First-principles data

Nb₂Fe₃Co (R-3m) | HSE06 | density of states N(E) averaged over approximately E_F ± 0.4 eV 0.640 states/eV per atom | spin polarisation of the electronic states near the Fermi level 55.02 % | max. atomic spin moment m_s 3.189 Bohr magnetons
Ca₂CuN₂ (I4/mmm), Ag incorporated on the Cu sublattice (AgCu), 1 in 9 | HSE06 | density of states N(E) averaged over approximately E_F ± 0.4 eV 0.453 states/eV per atom
W2B (I4/mcm), Bi substituting for W, 1 in 16 | optB88-vdW | density of states N(E) averaged over approximately E_F ± 0.4 eV 0.511 states/eV per atom
BaMg2AgGa (I4mm) | MS-B86bl | density of states N(E) averaged over approximately E_F ± 0.4 eV 0.652 states/eV per atom
La₂Pd₄ZnAl₃ (C222), Tl incorporated on the Al sublattice (TlAl) (4-fold site), 1 in 9 | r2SCAN+SOC | density of states N(E) averaged over approximately E_F ± 0.4 eV 0.627 states/eV per atom
Zr₄NiSi₄ (C2/m) | r2SCAN+SOC (remark: doubtful: the average over energy may be far from the value at the Fermi level itself, and can even change the other way) | density of states N(E) averaged over approximately E_F ± 0.4 eV 0.447 states/eV per atom
δ′-dititanium nitride, Nb incorporated on the Ti sublattice (NbTi), 5% Nb | HSE06 | density of states N(E) averaged over approximately E_F ± 0.4 eV 0.316 states/eV per atom
MgY₃N (Pm-3m), neutral vacant Mg site (VMg), 40-atom cell | HSE03 | density of states N(E) averaged over approximately E_F ± 0.4 eV 0.678 states/eV per atom
infinite-layer CaCuO₂, La incorporated on the Ca sublattice (LaCa), 1 in 8 | vdW-DF3-opt2 | density of states N(E) averaged over approximately E_F ± 0.4 eV 0.163 states/eV per atom
Sr₂CaPd₄In₃ (P-4m2), neutral vacant In site (VIn) (5-fold site), 30-atom cell | OFR2 | density of states N(E) averaged over approximately E_F ± 0.4 eV 0.519 states/eV per atom
Ca₂PdIn (P4/mmm), neutral vacant Ca site (VCa), 32-atom cell | PBEsol | density of states N(E) averaged over approximately E_F ± 0.4 eV 0.486 states/eV per atom
ScNbGe (I4/mmm) | HISS | density of states N(E) averaged over approximately E_F ± 0.4 eV 0.596 states/eV per atom